Computed values

Sr2SSe (space group P4/mmm) by HSE => calculated minimum direct band gap 3.258 eV
orthorhombic lanthanum sulfide bromide (space group No. 59), at the lattice parameters of DySBr by rVV10 => calculated minimum direct band gap 2.244 eV